Simulation summary

With DFT (PBEsol), we obtain for monoclinic In$_{2}$NbO$_{8}$Ta [C2, monoclinic] a mean electron mass of 1.93 m_e.
Calculations on orthorhombic Al$_{3}$Co$_{3}$Li$_{3}$NbTa$_{2}$ [Imm2, orthorhombic] with DFT (PBEsol) (remark: doubtful) yield a mean electron mass of 0.35 m_e.
Calculations on monoclinic ClHK$_{2}$O [P2$_{1}$/m, monoclinic] with TM yield a mean electron mass of 0.47 m_e.
With PBEsol+D3, we obtain for triclinic S$_{5}$Se$_{3}$ [P1, triclinic] a mean electron mass of 0.59 m_e.